Simulation summary

Ge2STe (Cm), +1% biaxial strain in the (001) plane, other dimensions held
functional: r²SCAN0
calculated smallest direct gap: 1.505 eV